As(NMe2)3 adsorbed on bare Cu(111), coverage 1.14 per nm², intact by vdW-DF2 -> shortest bond from adsorbate As to surface Cu 2.77 Å